{"compound": "diamond cubic Si", "system": "gallium–gallium defect pair (Ga(Si)–Ga(Si)), charge -1, spin 1/2, about D3d symmetry, nucleus: Ga with 3 Si at 2.38 Å and 1 Ga at 2.59 Å, part of the defect and with the most spin, mean of 2 alike", "method": "r²SCAN on HSE06 geometries", "local spin population from Voronoi analysis [electrons]": 0.235}
{"compound": "4H-SiC", "space_group": "P63mc", "system": "vacancy of C, 4H polytype, charge -1, spin 1/2, on the quasi-cubic site of C, about Cs symmetry, nucleus: Si with 4 C at 1.88 to 1.90 Å, 3.11 Å from the atom with the most spin, mean of 2 alike", "method": "HSE06", "local spin population from Voronoi analysis [electrons]": 0.018, "atomic s spin population ρs (PAW sphere) [electrons]": 0.003, "p-projected spin magnetization within the atom's PAW sphere [electrons]": 0.006, "d-projected spin magnetization within the atom's PAW sphere [electrons]": 0.003}